crystal & symmetry & theory & density of states within about 0.4 eV of the Fermi level [states/eV per atom] \\
\hline
Ag5 Mg4 Pd1 Sn2 & Cm & BEEF-vdW & 0.237 \\
As1 Mg1 Ni2 P1 & Fmm2 & HSE12 & 0.278 \\
Ag3SbTe4 & C2/m & DFT (r2SCAN) & 0.410 \\
NbS & Cmcm & HSE12 & 0.469 \\